Simulation summary

## rutile GeO2 (P42/mnm), -0.8% uniaxial strain along [100]
GGA-PBE results
cell length c: 2.910 Å
D_calc: 5.952 g/cc
mean nearest-neighbour (NN) spacing: 1.901 Å
min. Ge–1NN distance: 1.901 Å
largest Ge–ligand distance in the first coordination shell: 1.945 Å
mean transverse strain ε_trans: 0.242 %
experiment: unstrained GeO2 (tetragonal, P42/mnm): a = 4.4, c = 2.9 Å; unstrained GeO2 (α, tetragonal, P42/mnm): density = 6.239 g/cm³ (293 K)